C interstitial at the asymmetric Σ27 (1 -4 1)/(-11 -4 5) grain boundary in fcc Ir (35.4° misorientation), site ranked 3 of 148 from the most stable by a learned potential, 1.06 solute atoms per nm² by RPBE (remark: not checked against measurements; the solute changed the boundary's structure) => solute energy relative to that at its most favourable site in bulk Ir (negative values indicate a segregation tendency) -2.09 eV